First-principles data

Compound	Symmetry	Functional	Result
LaFeAsO (La-1111)	P4/nmm	r²SCAN	net moment 0.00 μB/atom
KCe2N3 (potassium cerium nitride)	P6_3/mmc	r²SCAN	mean Bader charge (K) 0.77 e; mean Bader charge (Ce) 1.99 e; mean Bader charge (N) -1.58 e
intermetallic Sc6Ir5Cu	Immm	r²SCAN	resistivity times mean free path along worst axis 26.5 ×10⁻¹⁶ Ω m²
C4H16Br6N2Sn	Pnnm	r2SCAN with spin–orbit coupling	valence spin splitting 0.00 meV; valence spin splitting coefficient α 0.00 eV Å; conduction spin splitting 0.00 meV; conduction spin splitting coefficient α 0.00 eV Å